Computed values

## ScY2GaN4 (space group Cmmm), on the lattice of ScIn2GaN4
HSE results
average electron effective mass: 0.28 m_e